Calculated properties

r2SCAN predicts that Hf2VPtSi4 (space group Pm) (+2% strain along the [100] axis, no transverse cell relaxation) has a DOS within ~0.2 eV of EF of 0.497 states/eV per atom, an energy relative to the unstrained structure of 5.256 meV per atom and an applied uniaxial stress (σ > 0 for tension) of 5.180 GPa.
PBE gives ZrTiSi2 (space group Pmn2_1) (+0.5% (001) biaxial strain) a DOS within ~0.2 eV of EF of 0.301 states/eV per atom, an energy relative to the unstrained structure of 0.693 meV per atom and a mean in-plane normal stress in the tension-positive convention of 1.506 GPa.
LDA gives TaNbMo2 (space group Pmmm) (+1.5% [010]/[001] shear strain) a DOS within ~0.2 eV of EF of 0.615 states/eV per atom, an average Fermi velocity of 7.231 10⁵ m/s, an energy relative to the unstrained structure of 1.226 meV per atom and a shear stress of 1.733 GPa.
revTPSS gives Pb2FeNbO6 (space group P4/mmm) a DOS within ~0.2 eV of EF of 0.298 states/eV per atom, a spin polarisation near the Fermi level of -39.62 % and a maximum site-projected spin moment of 3.339 μB. In the lab, PbFe0.5Nb0.5O3 (alloy, rhombohedral perovskite, R3) shows an ordered moment of 2.55 μB (polycrystal, for Fe, 4.2 K, neutron diffraction).
r2SCAN predicts that L12 CuPt3 has a DOS within ~0.2 eV of EF of 0.817 states/eV per atom.
PBE gives AlGaP2 (space group P4/mmm) a DOS within ~0.2 eV of EF of 0.486 states/eV per atom and an average Fermi velocity of 5.905 10⁵ m/s.
WC predicts that Cs2CuScBr6 (space group P4/mmm) has a DOS within ~0.2 eV of EF of 0.120 states/eV per atom.
PBEsol predicts that TiWRuCu (space group P4mm) has a DOS within ~0.2 eV of EF of 0.704 states/eV per atom and an average Fermi velocity of 3.272 10⁵ m/s.